Simulation summary

When a nitrogen dangling bond with three Ga neighbours plus an added H atom, near the interface of Si3N4 grown on the polar faces of GaN (1.0 Å into the GaN from interface 2, the N face, (000-1), of GaN against Si3N4) is calculated with DFT (r2SCAN) (remark: one site in one model; the defect moves or rebonds away from this site; a lower structure may be missing; not checked against measurements), the ΔE_b (positive if bound) with respect to H_i 4.9 Å deep in the GaN, E_F at midgap(GaN) is 1.40 eV and the E_b (positive = bound) vs. H_i at 4.9 Å depth in GaN, E_F = E_CBM of GaN is 1.40 eV.